Task: estimate the r2SCAN result for Mg<sub>8</sub>Cu<sub>2</sub>Au (C2/m) (remark: metallic, and in good metals electrons carry most of the heat).
Answer: Pugh's ratio B/G 2.05, longitudinal elastic wave velocity (v<sub>l</sub>) 4.65 km/s, shear sound velocity 2.53 km/s, average sound velocity 2.82 km/s, Debye temperature θ<sub>D</sub> 316 K and κ<sub>ph</sub>,min 0.76 W/m-K

Task: estimate the r2SCAN result for NaAc<sub>2</sub>OsO<sub>6</sub> (P2<sub>1</sub>/c).
Answer: atomic volume 14.1 Å^3/atom

Q: What does r2SCAN give for La<sub>4</sub>N<sub>3</sub>F (Cmmm)?
A: The elastic constant C<sub>11</sub> is 192 GPa, the elastic constant C<sub>12</sub> is 62.1 GPa, the elastic constant C<sub>13</sub> is 86.5 GPa, the elastic constant C<sub>22</sub> is 230 GPa, the elastic constant C<sub>23</sub> is 66.8 GPa and the elastic constant C<sub>33</sub> is 199 GPa.

Q: What does r2SCAN+U give for CrVO<sub>4</sub> (Pmn2<sub>1</sub>)?
A: The 3d orbital population per Cr atom (occupied states) is 4.0, the centre of gravity of the occupied Cr 3d states with respect to the top of the valence band is -2.88 eV, the 3d orbital population per V atom (occupied states) is 2.8, the centre of gravity of the occupied V 3d states with respect to the top of the valence band is -4.80 eV, the 2p orbital population per O atom (occupied states) is 4.8 and the centre of gravity of the occupied O 2p states with respect to the top of the valence band is -4.04 eV.

Task: estimate the r2SCAN result for TlTaSi<sub>3</sub>O<sub>9</sub> (P-6c2).
Answer: 3p orbital population per Si atom (occupied states) 0.9, centre of gravity of the occupied Si 3p states with respect to the top of the valence band -4.59 eV, 2p orbital population per O atom (occupied states) 5.1 and centre of gravity of the occupied O 2p states with respect to the top of the valence band -2.80 eV

Q: What does r2SCAN+rVV10 give for SrAuSb (P-6m2)?
A: The Im ε<sub>inter</sub> at ħω = 3 eV is 9.3 and the Im ε<sub>inter</sub> at ħω = 5 eV is 6.3.

Q: What does r2SCAN shifted to the HSE06 gap give for CaAg<sub>2</sub>GaF<sub>8</sub> (P2/m)?
A: The n<sub>b</sub>(589 nm) is 0.90, the index of refraction at 27° to the a-axis for a wavelength of 589 nm is 1.51 and the n(589 nm) at 31° from c is 1.66.

Q: What does r2SCAN+rVV10 give for KTlAgBr<sub>5</sub> (C2/c)?
A: The formation energy from the elements is -0.87 eV/atom.

Task: estimate the r2SCAN result for YNi2B2 (C2/c).
Answer: Im ε<sub>inter</sub> at ħω = 0.5 eV 57, Im ε<sub>inter</sub> at ħω = 0.75 eV 42, Im ε<sub>inter</sub> at ħω = 1 eV 31, Im ε<sub>inter</sub> at ħω = 1.25 eV 23, Im ε<sub>inter</sub> at ħω = 1.5 eV 22 and Im ε<sub>inter</sub> at ħω = 2 eV 15

Q: What does r2SCAN give for La<sub>2</sub>NiPt<sub>4</sub>Si<sub>3</sub> (P-4m2)?
A: The average atomic basin volume of lanthanum from Bader analysis is 19.9 Å³, the average atomic basin volume of nickel from Bader analysis is 12.6 Å³, the average atomic basin volume of platinum from Bader analysis is 22.9 Å³ and the average atomic basin volume of silicon from Bader analysis is 12.6 Å³.

Task: estimate the r2SCAN+rVV10 result for Tl<sub>2</sub>CeAs<sub>2</sub>O<sub>6</sub> (C2/m).
Answer: formation energy from the elements -1.83 eV/atom

Q: What does r2SCAN give for CuMnHfSe<sub>4</sub> (Imma)?
A: The magnitude of m<sub>s</sub>(Mn) with SOC is 4.04 μ_B and the spin contribution to the total magnetic moment with SOC is 4.03 μB per formula unit.

Task: estimate the r2SCAN result for Fe<sub>6</sub>IrPt<sub>5</sub> (Immm).
Answer: Fe 3d projected DOS at the Fermi level (states/eV per Fe atom) 0.41, Ir 5d projected DOS at the Fermi level (states/eV per Ir atom) 0.30 and Pt 5d projected DOS at the Fermi level (states/eV per Pt atom) 0.18

Task: estimate the r2SCAN result for TiRhIr<sub>2</sub> (P4/mmm).
Answer: DOS at E<sub>F</sub> 0.69 per eV per atom

Task: estimate the r2SCAN result for Zn<sub>2</sub>In<sub>3</sub>Ga<sub>4</sub> (C2/m).
Answer: elastic constant C<sub>44</sub> 10.9 GPa, elastic constant C<sub>55</sub> 9.1 GPa, elastic constant C<sub>66</sub> 9.1 GPa, elastic constant C<sub>15</sub> -7.2 GPa, elastic constant C<sub>25</sub> -6.1 GPa and elastic constant C<sub>35</sub> 3.4 GPa

Task: estimate the r2SCAN result for Hf<sub>4</sub>InC<sub>3</sub> (P6<sub>3</sub>/mmc).
Answer: bulk modulus B 174 GPa

Task: estimate the r2SCAN result for TlCuCl2F (I4/mcm).
Answer: Cu–F nearest-neighbor distance 1.92 Å, Cu–Cl nearest-neighbor distance 2.25 Å and Tl–Cl nearest-neighbor distance 3.27 Å

Q: What does r2SCAN+rVV10 shifted to the HSE06 gap give for Sr2YbAsCl3 (P4/mmm)?
A: The theoretical E<sub>onset</sub> − E<sub>g</sub> is 0.00 eV, the photon energy hν at the 10 per micron onset of direct absorption is 2.12 eV, the direct contribution to the absorption coefficient at 589 nm is 8.6 per μm and the ideal solar cell efficiency η (thickness L = 0.5 μm, direct absorption) is 21.5 %.

Task: estimate the r2SCAN result for TiCoP (P2<sub>1</sub>/m) (remark: metallic, and in good metals electrons carry most of the heat).
Answer: Pugh's ratio B/G 1.66, longitudinal elastic wave velocity (v<sub>l</sub>) 7.98 km/s, shear sound velocity 4.61 km/s, average sound velocity 5.12 km/s, Debye temperature θ<sub>D</sub> 666 K and κ<sub>ph</sub>,min 1.8 W/m-K

Q: What does r2SCAN give for Sc<sub>5</sub>PS<sub>4</sub> (Immm)?
A: The elastic constant C<sub>44</sub> is 44.1 GPa, the elastic constant C<sub>55</sub> is 104 GPa and the elastic constant C<sub>66</sub> is 44.7 GPa.

Q: What does r2SCAN give for Rh4PdPt2 (R-3m)?
A: The formation energy from the elements is 0.02 eV/atom.

Task: estimate the r2SCAN+rVV10 result for CaGeTe2 (Pm).
Answer: Ge–Te nearest-neighbor distance 2.79 Å and Ca–Te nearest-neighbor distance 3.11 Å

Q: What does r2SCAN give for ScZrFeCu (F-43m)?
A: The total magnetic moment per atom is 0.12 μB/atom.

Task: estimate the r2SCAN+rVV10 result for C<sub>12</sub>H<sub>26</sub>Cl<sub>2</sub>N<sub>6</sub>O<sub>12</sub>Pd (P-1).
Answer: 2p orbital population per C atom (occupied states) 2.8, centre of gravity of the occupied C 2p states with respect to the top of the valence band -5.35 eV, 2p orbital population per O atom (occupied states) 4.6, centre of gravity of the occupied O 2p states with respect to the top of the valence band -3.62 eV, 3p orbital population per Cl atom (occupied states) 1.4 and centre of gravity of the occupied Cl 3p states with respect to the top of the valence band -7.89 eV